Computed values

Within DFT-LDA, a (110) slab of ScAg8 (#139) (18.3 Å slab) is found to have a density of states within about 0.2 eV of the Fermi energy of 0.502 states/eV per atom.
A (11-20) slab of TiPd4Al3 (#166) (4.3 Å slab) was studied in r²SCAN+SOC, where its density of states within about 0.2 eV of the Fermi energy equals 0.689 states/eV per atom.
Within BLYP, a (100) slab of ZrPd6Au2 (#12) (4.2 Å slab) is found to have a density of states within about 0.2 eV of the Fermi energy of 1.016 states/eV per atom.
Within hybrid DFT (HSE06), a (100) slab of TiMo2Al2 (#127) (13.5 Å slab) is found to have a density of states within about 0.2 eV of the Fermi energy of 0.342 states/eV per atom.